First-principles data

solid Ni(C12H28NP2Se)2 (C12H28NP2Se has SMILES CC(C)P(N=P([Se-])(C(C)C)C(C)C)C(C)C), molecular crystal, space group P21/c, Z = 2 in the primitive cell
functional: rev-vdW-DF2
remark: this method missed its lab check on differences between like compounds; melting and decomposition are ignored; this method overstates metal-organics' vapor pressures, on average over tenfold; this functional's sublimation energies depend on the pseudopotentials
log10 vapour pressure (Pa) at 275 °C: 0.9

Fe(C11H16N)2 as a crystalline solid, molecular crystal structure, sp. gr. P21212, primitive cell containing 2 f.u.
functional: rev-vdW-DF2
remark: this method missed its lab check on differences between like compounds; melting and decomposition are ignored; this method overstates metal-organics' vapor pressures, on average over tenfold; this functional's sublimation energies depend on the pseudopotentials
log10 vapour pressure (Pa) at 25 °C: -6.2
log10 vapour pressure (Pa) at 150 °C: 0.6
log10 vapour pressure (Pa) at 200 °C: 2.3
log10 vapour pressure (Pa) at 250 °C: 3.7
sublimation temperature T_sub at a vapour pressure of 1 mmHg: 467 K

solid Fe(C14H16) (C14H16 has SMILES CC(CCc1ccc[cH-]1)c1ccc[cH-]1), molecular crystal, space group P21/c, Z = 4 in the primitive cell
functional: PBE0-D4//rev-vdW-DF2
remark: the same calculation in rev-vdW-DF2 missed its lab check on differences between like compounds; melting and decomposition are ignored; this method overstates metal-organics' vapor pressures, on average over tenfold
log10 vapour pressure (Pa) at 25 °C: 1.3
log10 vapour pressure (Pa) at 75 °C: 3.4
log10 vapour pressure (Pa) at 125 °C: 4.9
sublimation temperature T_sub at a vapour pressure of 1 mmHg: 316 K

solid Hf2(C8H14NO2)2(OiPr)6 (C8H14NO2 has SMILES COCCN=C(C)C=C(C)[O-]), molecular crystal, P-1, Z = 1 per primitive cell, hypothetical packing taken from the Zr analogue
functional: r2SCAN+rVV10//rev-vdW-DF2
remark: the same calculation in rev-vdW-DF2 missed its lab check on differences between like compounds; melting and decomposition are ignored
log10 vapour pressure (Pa) at 25 °C: -9.5
log10 vapour pressure (Pa) at 125 °C: -1.8
log10 vapour pressure (Pa) at 175 °C: 0.8
log10 vapour pressure (Pa) at 225 °C: 2.8
sublimation temperature T_sub at a vapour pressure of 1 mmHg: 480 K